Calculations on orthorhombic ThCd2S4 (Cmmm) with MGGAC yield a harmonic average of the effective mass of holes over crystal directions of 0.548 mₑ.
With TASK, we obtain for monoclinic MgSr2B2S6 (C2/m) a harmonic average of the effective mass of holes over crystal directions of 0.734 mₑ.
Calculations on rhombohedral GaInLa2O6 (R-3) with PBEsol yield a harmonic average of the effective mass of holes over crystal directions of 1.470 mₑ and a highest Γ-point phonon frequency of the simulation cell of 657.5 1/cm.
Calculations on rhombohedral LuFrSe2 (R-3m) with SCAN+rVV10 yield a harmonic average of the effective mass of holes over crystal directions of 0.421 mₑ.